Calculated properties

Crystal  Space group  Case  Method  Adsorption energy of atomic hydrogen at the GGA-RPBE level [eV]  Energy of adsorption of OH (GGA-RPBE) [eV]  E$_{ads}$(H) − E$_{ads}$(OH) (RPBE) [eV]
SnZrTe  #129  (001) slab  RPBE  0.63  0.10  0.53